DFT results

[r2SCAN+SOC] Ta5Mo2 (C2/m), (001) surface, 21.5 Å film: DOS within ~0.2 eV of E_F = 0.822 states/eV per atom